Computed values

Crystal, Symmetry, Case, Functional, E_vac − EF [eV]
TiNbC2, R-3m, "(11-20) surface, 9.3 Å film", DFT (PBE), 3.9
(11-20)-oriented CuAg surface, R-3m, 6.9 Å film, DFT (PBEsol), 4.3